Computed values

## InGaZnO4 in the amorphous phase, O atom (bonded to 2 In, 1 Ga and 1 Zn; 2.80 Å from the defect) at an O vacancy holding one H (charge +1; as H on metal; the missing O was bonded to 3 In and 1 Zn; nearest metals Zn at 1.8 Å, In at 2.1 Å, In at 2.4 Å, In at 2.5 Å and Ga at 3.6 Å)
HSE06 on r²SCAN geometries results
remark: such values missed their lab check; a learned potential made the glass
¹⁷O quadrupolar coupling constant C_Q: 2.63 MHz